{"compound": "hawleyite (CdS)", "system": "Sb_S", "method": "DD-RSH-CAM", "nearest-neighbour Sb–S distance, charge state +5 [Å]": 2.43, "distance of the Sb atom from the lattice site, charge +5 [Å]": 2.07, "nearest-neighbour Sb–S distance, charge state +3 [Å]": 2.48, "distance of the Sb atom from the lattice site, charge +3 [Å]": 1.51, "nearest-neighbour Sb–S distance, charge state +1 [Å]": 2.51, "distance of the Sb atom from the lattice site, charge +1 [Å]": 0.74}